[HSEsol] Hf3ZrS2Se4Te2, sheet (remark: doubtful: it includes the strain energy of another functional's geometry): ΔE_mix vs. isostructural 2D Hf2SSe2Te and 2D Zr2SSe2Te = -0.036 meV atom⁻¹
[PBEsol] cubic AuCd3 (space group Pm-3m): mean density of states in a window of roughly ±0.4 eV centred on EF = 0.241 states/eV per atom
[RPBE] chalcopyrite ZnSiAs2 (space group I-42d): calculated direct band gap = 1.199 eV; vs expt.: smallest direct gap 2.13 eV (chalcopyrite, 298 K)
[PBE+rVV10L] trigonal TaSn4S10 (space group P-3m1), neutral tin-site vacancy (V_Sn) (site 2 of 2), 45-atom host supercell, chemical potentials taken from the elemental phases (remark: doubtful: it includes the strain energy of another functional's geometry): energy of formation = 6.25 eV
[PET-OMat-S (machine-learned potential)] monoclinic Hf2Zr3VN6 (space group C2), neutral zirconium-site vacancy (v_Zr) (site 1 of 3), 36-atom host supercell, chemical potentials taken from the elemental phases: energy of formation = 2.49 eV
[HSE06@PBE] rhombohedral Sb2Se2Te (space group R3m) (remark: doubtful: the step to a band edge, which was taken from another method's bands, may not hold here): calculated band gap = 0.21 eV
[PBE] Sb2S3, isolated sheet: ionization potential = 5.51 eV
[MACE-MPA-0 (machine-learned potential)] MgZnHg6SeSTe6 (space group R3m): G_VRH = 14.58 GPa, Hill Young's modulus EH = 38.67 GPa, elastic stiffness c11 = 61.37 GPa, elastic stiffness c12 = 26.87 GPa, elastic stiffness c13 = 23.42 GPa, elastic stiffness c33 = 63.19 GPa
[PBE] orthorhombic GaAl2As3(0 1 0) (space group Imm2), 18.1 Å thin film: calculated direct band gap = 1.508 eV
[r2SCAN] zinc-blende InSb (space group F-43m): cell length a = 6.556 Å; vs expt.: a = 6.479 Å (zincblende)
[PBEsol] orthorhombic LiSi2N3(1 1 0) (space group Cmc21), 9.2 Å thin film: calculated direct band gap = 3.844 eV
[AM05] SnGeSi4 (space group Cm) (remark: doubtful: the gap is so narrow that the bands may be inverted): hole effective mass (harmonic mean over directions) = 0.161 mₑ